Crystal, Space group, Case, Theory, Remark, Result
CH3CH2CHCH2(ads) → CH3CHCHCH2(ads) + H(ads) on the Ir(111) surface, -, -, RPBE//rev-vdW-DF2, -, activation barrier relative to the adsorbed reactant 0.69 eV; transition-state energy relative to the gas-phase reactant 0.34 eV
amorphous 1:1:4 indium-gallium-zinc oxide, -, "Zn atom (bonded to 5 O at 1.95 to 2.48 Å), pristine, quenched model 4", r²SCAN with semicore states, "such values missed their lab check; a learned potential made the glass; the sign means little, as η is near 1", ⁶⁷Zn quadrupole coupling constant (C_Q) 11.2 MHz
diamond cubic Si, Fd-3m, "substitutional Ti (Ti_{Si}), charge -1, spin 1/2, about D2d symmetry, nucleus: Si with 4 Si at 2.34 to 2.36 Å, 3.87 Å from the atom with the most spin, mean of 4 alike", PBEsol on HSE06 geometries, sensitive to the k-mesh; the isotropic part lacks core polarization, isotropic hyperfine interaction with the ²⁹Si nucleus 0.11 MHz; anisotropic ²⁹Si hyperfine constant b (A∥ = a + 2b) -0.07 MHz
gas-phase dissociative ionization e⁻ + ZnEt2(AsH3) → ZnEt(AsH3)⁺ + C2H5 + 2 e⁻, -, -, r²SCAN-D4//ωB97X-D3(BJ), not checked against measurements, minimum energy thermochemically required for the reaction at 0 K 8.07 eV
(0001) face of ruthenium with 25% of its hcp hollows filled by oxygen in a 2×2 superstructure, -, "C atom (bonded to 2 H and 2 C; one of 2 alike) of intact adsorbed trimethyl(pyrrolidino)silane, coverage 0.99 × 10¹⁴ cm⁻²", RPBE ΔSCF on r²SCAN+rVV10 geometries, "its lab check passed, but had no case like this", C 1s core-level binding energy relative to E_F (calibrated against one experimental peak) 284.66 eV
gas-phase dissociation Co(MeCp)(CO)2⁺ → Co(CO)2 + MeCp⁺, -, -, ωB97M-V//ωB97X-D3(BJ), not checked against measurements; the double hybrid and the other functionals disagree; a ground state's spin is unsure, E_diss at 0 K 4.58 eV
gas-phase reaction RuF3 → RuF2 + F, -, -, PBE0-D3(BJ), not checked against measurements; spin-orbit coupling is treated only roughly, reaction enthalpy at 298 K 310.9 kJ mol⁻¹; reaction entropy at 298 K and 1 bar 107 J/(mol K)
InP(110) surface without adsorbates, -, "reaction Zn (adatom) + In (top layer) → Zn (top layer) + In (adatom) (an adatom's exchange into the top layer), A = 1.47 nm² per surface cell", RPBE//r²SCAN+rVV10, not checked against measurements, reaction energy ΔE -0.40 eV
amorphous 1:4:1 indium-gallium-zinc oxide, -, "In atom (neighbours O at 2.03, 2.09, 2.10, 2.19 and 2.28 Å; nearest metal Zn at 3.12 Å; 4.41 Å from the defect) at an O vacancy holding two H (charge +1; as H2; the missing O was bonded to 3 Ga; nearest metals Ga at 1.9 Å, Ga at 2.4 Å, Ga at 2.8 Å, Ga at 3.0 Å and Ga at 3.2 Å)", r²SCAN, a learned potential made the glass; this form is never the stable one in HSE06, integrated s spin density within the atom's PAW sphere 0.003 electrons; atomic p spin population (PAW sphere) 0.002 electrons; d-orbital spin population in the atom's PAW sphere 0.001 electrons
wurtzite ZnO, P63mc, "pair made of a Zn monovacancy and a H interstitial (V_{Zn}–H_{i}), charge +1, spin 1, about Cs symmetry, nucleus: H with 1 O at 0.98 Å, part of the defect, 2.81 Å from the atom with the most spin", HSE06, -, ¹H Fermi contact coupling 0.10 MHz; ¹H dipolar hyperfine coupling T (A∥ = a_iso + 2T) -1.45 MHz; site spin magnetisation (Voronoi-cell integration) 0.001 electrons
reaction Ni(Me-amd)2(g) + Si2H6(g) → NiSi2(s) + HMe-amd(g) + CH3NCCH2(g) + CH2NH(g) + 3 H2(g), -, "HMe-amd: N,N'-dimethylacetamidine, Me-amd: N,N'-dimethylacetamidinate", rev-vdW-DF2, "this method missed its lab check, putting depositions too far uphill", electronic energy of reaction 0.07 eV; Gibbs free energy change at 200 °C for gaseous reactants and products each at 1 bar -2.65 eV; Gibbs free energy change at 300 °C for gaseous reactants and products each at 1 bar -3.16 eV; Gibbs free energy change at 400 °C for gaseous reactants and products each at 1 bar -3.67 eV
low-density non-crystalline InGaZnO4 (mass density 5.24 g/cm³), -, "O atom (bonded to 2 Ga and 1 Zn; 3.04 Å from the defect) at an O vacancy holding one H (charge -1; as H on metal; the missing O was bonded to 1 In, 1 Ga and 1 Zn; nearest metals Zn at 1.5 Å, Ga at 1.9 Å, In at 2.2 Å, Zn at 2.7 Å and In at 3.1 Å)", HSE06 on r²SCAN geometries, "such values missed their lab check; a learned potential made the glass; metals trap two of the electrons, and in HSE06 such forms are almost never as stable as charge +1", C_Q(¹⁷O) 5.32 MHz
a free-standing (110) film of 4 cation layers cut from non-polar orthorhombic (Pbcn) ZrO2, -, "indexed on a 5.0 × 5.6 × 5.2 Å cell, bare", one-shot HSE06 on r²SCAN+rVV10 orbitals and geometries, not checked against measurements; the Pbcn crystal isn't quite a minimum; it may have no barrier to the lower form; only metastable, surface energy per unit area (mean of both faces) 1.44 J/m2; E_rel (reference: bulk monoclinic P21/c) 547.1 meV per cation
amorphous 2:1:1 indium-gallium-zinc oxide, -, "O atom (neighbours Ga at 1.83 Å (which has 4 O), Zn at 2.01 Å (4 O), In at 2.16 Å (6 O), In at 2.51 Å (6 O); 3.5 Å from the defect) at an O vacancy holding one H (charge -1; as H on metal; the missing O was bonded to 3 In and 1 Zn; nearest metals In at 2.0 Å, In at 2.1 Å, Zn at 2.3 Å, In at 2.5 Å and Zn at 3.3 Å)", r²SCAN ΔSCF, "not checked against measurements; a learned potential made the glass; it may ionize in a larger cell; metals trap two of the electrons, and in HSE06 such forms are almost never as stable as charge +1; includes a lasting rearrangement of the glass; without the cell's charged background, about 0.2 eV higher per unit of positive charge", O 1s XPS binding energy shift vs. the mean over O atoms in the defect-free film 0.37 eV
the reaction Ta(N(CH3)2)2* + H* → Ta(N(CH3)2)* + HN(CH3)2* on Al-terminated Al3Ta(110), -, -, rev-vdW-DF2, "the saddle is only one stage's, and another may be higher; DFT didn't follow the whole path", "transition-state Ta–N bond length for the bond being broken 3.22 angstrom; N···H distance in the TS geometry (bond making) 1.03 angstrom; ν‡ (magnitude of the imaginary frequency, fixed slab) 112 cm⁻¹; net charge on the adsorbate at the saddle point (Bader partitioning) -0.14 e; zero-point energy correction to the forward activation energy 0.14 eV"
Σ5 (210)[001] symmetric tilt grain boundary in diamond-cubic C, -, -, r²SCAN, -, distance from the center of the largest interstitial hole to the nearest nucleus 1.66 angstrom